When Ir_Cu in spinel GeCu2O4 (I41/amd) (substitution level 1/8) is calculated with r2SCAN0 (remark: doubtful: it relaxed to a cell whose proportions differ from the given one's by over 8%), the calculated largest energy gap near the Fermi level is 3.280 eV, the calculated HOMO-LUMO gap is 3.280 eV, the net magnetic moment of the simulation cell (spin only) is 0.000 μ_B and the highest spin magnetic moment among all atomic sites is 0.805 μ_B.

We ran rev-vdW-DF2 on the (10-10) face of Sc4IrCu2Zn (R-3m) (slab thickness = 5.3 Å) and found that its mean density of states in a window of roughly ±0.2 eV centred on E_F is 0.920 states/eV per atom.

When Cd_Co in TiCoSi (P-62m) (substitution level 1/9) is calculated with HSEsol, the mean density of states in a window of roughly ±0.4 eV centred on E_F is 0.311 states/eV per atom.

We ran PBEsol+DMFT on the (010) face of CrZrTaC3 (Imm2) (slab thickness = 6.7 Å) and found that its largest long-lived d-shell local moment in the paramagnetic state is 1.869 μ_B and its largest instantaneous d-shell moment m_inst is 2.528 μ_B.

When Ni substituting for Cu (site 1 of 2) in Zr2PtPdCu2In2 (P-4m2) (1 in 8) is calculated with DFT-PBEsol, the mean density of states in a window of roughly ±0.4 eV centred on E_F is 0.452 states/eV per atom.

When neutral V_Bi (site 2 of 2) in RuAgBi2O6 (R3) (30-site supercell, all Δμ = 0 relative to the elemental phases) is calculated with DFT-PBEsol, the formation energy is 3.1 eV.

When Co2Pt7 (Fmmm) is calculated with DFT-PBEsol, the formation energy is -0.1 eV per atom.

We ran DFT-r2SCAN on a (010)-oriented film of Sc6SiSe5 (slab thickness ca. 12 Å, Miller indices {110} referred to the underlying cubic lattice) and found that its workfunction is 3.0 eV.

When the (010) face of CuNbO3 (P-1) (slab thickness = 4.5 Å) is calculated with DFT-PBEsol, the E_vac − E_CBM is 4.6 eV.

When a neutral N vacancy in La2YGaN (P4/mmm) (30-atom cell, from the pure elements) is calculated with DFT (LDA) (remark: doubtful: it includes the strain energy of another functional's geometry), the formation energy is 4.4 eV.

When the (100) face of ordered PbSe0.5Te0.5 (I41/amd) (slab thickness = 6.3 Å) is calculated with BLYP, the E_vac − E_CBM is 3.0 eV.

When BaGa4Al3 (P4/mmm) is calculated with PBEsol+D3(BJ), the bulk modulus K is 65 GPa.

When TaTi3V4Si4 (I4mm) is calculated with DFT-r2SCAN, the formation energy is -0.7 eV per atom.

We ran DFT-r2SCAN on Ni_Pt in LaPtPdIn (P-6m2) (substitution level 1/8) and found that its mean density of states in a window of roughly ±0.4 eV centred on E_F is 0.472 states/eV per atom.

We ran BEEF-vdW on Ba5AgZn4 (P4/mmm) (remark: doubtful: it includes the strain energy of another functional's geometry) and found that its formation energy is -0.3 eV per atom.

When the (010) face of TiMo3 (Cmmm) (slab thickness = 6.7 Å) is calculated with r2SCAN+SOC, the mean density of states in a window of roughly ±0.2 eV centred on E_F is 1.242 states/eV per atom.

We ran GAM on Mn substituting for Cr in RbCdCrCl6 (P312) (1 in 6) (remark: doubtful: it includes the strain energy of another functional's geometry) and found that its substitutional energy is 0.4 eV.

When the (001) face of CoRuP2 (P21/m) (slab thickness = 5.8 Å) is calculated with DFT-r2SCAN (remark: doubtful), the mean density of states in a window of roughly ±0.2 eV centred on E_F is 0.737 states/eV per atom.

We ran SevenNet-0 (machine-learned potential) on the (101) face of Zr4AuAs (P4/mcc) (slab thickness = 8.4 Å) and found that its surface energy γ is 1.3 J m-2.

When the (100) face of CsAlTe2 (I4/mcm) (slab thickness = 13.4 Å) is calculated with rVV10 (remark: doubtful: it includes the strain energy of another functional's geometry), the surface energy γ is 0.3 J m-2.

When Ti_Y (site 2 of 2) in YSi3 (I4/mmm) (with 12.5% titanium) is calculated with mBEEF, the mean density of states in a window of roughly ±0.4 eV centred on E_F is 0.383 states/eV per atom.

We ran DFT-r2SCAN on Y6CoBiSb (P-6) and found that its volume per atom is 27 Å3/atom.

We ran r2SCAN+rVV10 on Cu_Pd (site 1 of 3) in Sr2Pd4ZnP3 (P-4m2) (substitution level 1/16) and found that its mean density of states in a window of roughly ±0.4 eV centred on E_F is 0.431 states/eV per atom.

When Ba2CdZnO2S2 (P3m1) is calculated with SevenNet-0+D3(BJ) (machine-learned potential), the lowest Γ-point phonon frequency excluding acoustic modes (imaginary reported as negative) is 47.40 1/cm.